free-standing (101) slab of nonpolar orthorhombic (Pbcn) ZrO$_{2}$ with 8 cation layers, clean slab, indexed to a 5.0 × 5.6 × 5.2 Å bulk cell by r2SCAN+rVV10 (remark: not checked against measurements; the Pbcn crystal isn't quite a minimum; the film left that phase as it relaxed, and what it became depends on the search) -> average surface M–O_3c bond length 2.18 Å, Bader partial charge averaged over surface oxygen atoms bridging 3 cations -1.32 e
freestanding HfO$_{2}$ membrane with (110) faces and 8 cation layers, derived from the polar oIII polymorph (Pca2_1), polarization along c, H$_{2}$O adsorbed on both sides, 2 per side per 36 Å² surface cell by r2SCAN+rVV10 (remark: not checked against measurements) -> average surface M–O_3c bond length 2.08 Å, Bader partial charge averaged over surface oxygen atoms bridging 3 cations -1.31 e, mean cation–OH bond distance for 1-fold coordinated OH at the surface 1.98 Å, average q$_{Bader}$ of surface OH bound to 1 cation -0.67 e, average metal–OH bond length of surface μ_2-OH 2.16 Å, mean Bader charge of surface μ_2-OH -0.69 e
isolated slab of 6 cation layers cut parallel to the ($\bar{2}$01) plane of β-Ga$_{2}$O$_{3}$ (space group C2/m), Miller indices referred to a 12.2 × 3.0 × 5.8 Å cell, 2×1 surface cell, 2 H$_{2}$O adsorbed per 45 Å² cell on each surface by r2SCAN+rVV10 (remark: not checked against measurements) -> average surface M–O_3c bond length 1.89 Å, Bader partial charge averaged over surface oxygen atoms bridging 3 cations -1.31 e, mean cation–OH bond distance for 1-fold coordinated OH at the surface 1.80 Å, average q$_{Bader}$ of surface OH bound to 1 cation -0.64 e, average metal–OH bond length of surface μ_3-OH 2.07 Å, mean Bader charge of surface μ_3-OH -0.66 e
freestanding Hf$_{0.5}$Zr$_{0.5}$O$_{2}$ membrane with (111) faces and 2 cation layers, derived from the polar oIII polymorph (Pca2_1), both faces modified, each with 4 × (2 F replacing one O) per 45 Å² cell, Hf and Zr occupying alternate planes, polar along c by r2SCAN+rVV10 (remark: not checked against measurements; it may have no barrier to the lower form; only metastable) -> average M–O_3c bond length on the negative polar face 2.07 Å, mean Bader charge q$_{B}$ of oxygen with 3 cation neighbours at the negatively polarised face -1.28 e, average M–O_4c bond length on the negative polar face 2.21 Å, mean Bader charge q$_{B}$ of oxygen with 4 cation neighbours at the negatively polarised face -1.32 e
isolated slab of 12 cation layers cleaved from bulk α-Al$_{2}$O$_{3}$ (corundum, R$\bar{3}$c) along the (10$\bar{1}$0) plane, orientation given for a 4.8 × 4.8 × 13.0 Å bulk cell, each surface carrying 3 adsorbed NH$_{3}$ per 62 Å² by r2SCAN+rVV10 (remark: not checked against measurements) -> average surface M–O_3c bond length 1.88 Å, Bader partial charge averaged over surface oxygen atoms bridging 3 cations -1.64 e, average metal–OH bond length of surface μ_2-OH 1.87 Å, mean Bader charge of surface μ_2-OH -0.87 e
a free-standing (0001) film of 2 cation layers cut from wurtzite (P63mc) ZnO, bare, faces named by its polarization as cut by r2SCAN+rVV10 (remark: not checked against measurements; the film left that phase as it relaxed, and what it became depends on the search) -> average M–O_3c bond length on the negative polar face 1.87 Å, mean Bader charge q$_{B}$ of oxygen with 3 cation neighbours at the negatively polarised face -1.27 e
free-standing SnO$_{2}$(110) thin film (rutile, P42/mnm, 4 cation layers), (2×1) surface cell, 2 × (O → NH) substitution per face per 43 Å² by r2SCAN+rVV10 (remark: not checked against measurements) -> average surface M–O_3c bond length 2.09 Å, Bader partial charge averaged over surface oxygen atoms bridging 3 cations -1.29 e
a free-standing (110) film of 4 cation layers cut from rutile (P42/mnm) GeO2, 2×1 cell, with 2 × (O replaced by NH) on each face per 36 Å² cell by r2SCAN+rVV10 (remark: not checked against measurements) -> average surface M–O_3c bond length 1.92 Å, Bader partial charge averaged over surface oxygen atoms bridging 3 cations -1.29 e
freestanding (111) film of cubic-phase CeO$_{2}$ (fluorite, space group Fm-3m) with a thickness of 3 cation layers, before adsorption by r2SCAN+rVV10 (remark: not checked against measurements) -> average surface M–O_3c bond length 2.34 Å, Bader partial charge averaged over surface oxygen atoms bridging 3 cations -1.19 e, average surface M–O_4c bond length 2.34 Å, Bader partial charge averaged over surface oxygen atoms bridging 4 cations -1.18 e